| formula | case | method | remark | NQCC C_Q for Ga-71 [MHz] |
|---|---|---|---|---|
| amorphous InGaZnO4 | Ga atom (bonded to 4 O; 2.27 Å from the defect) at interstitial H (charge +1; as a hydroxyl; nearest metals Ga at 2.3 Å, Ga at 2.4 Å, Zn at 2.6 Å, Zn at 2.6 Å and Ga at 2.9 Å) | LAK on r2SCAN geometries | such values missed their lab check; a learned potential made the glass | -11.3 |